Computed values

α-cristobalite SiO2(101) slab bearing 4.9 single silanols (≡Si-OH) per square nanometer of surface, band of the O-H stretch of weakly hydrogen-bonded OH bonded to Hf and Si (one mode per cell) at the reacting site after the step Hf-O-H* + AlMe3 → Hf-O-AlMe2* + CH4 (earlier: HfCl4 binds at O-H and loses Cl as HCl, then H2O replaces the grafted group's Cl with OH, releasing HCl (three times)), A_cell = 1.6 nm²; r2SCAN+rVV10 (remark: the product may have lower forms); bond length averaged over the stretching bonds: 0.973 Å; longitudinal interatomic force constant (Cartesian IFC) of the bond: 44.9 eV/Å²; hydrogen-bonded H···O separation: 2.53 Å